Computed values

Formula; Symmetry; Theory; AMSET electrical conductivity at 300 K for a hole concentration of 10¹⁹ cm⁻³ [S/cm]; μ_h (p = 10¹⁹ cm⁻³, 300 K, AMSET) [cm²/Vs]
hexagonal gallium telluride; P63/mmc, hexagonal; AMSET without the carriers' screening of phonons (r2SCAN's bands fitted to HSE06's, with spin-orbit coupling); 221; 138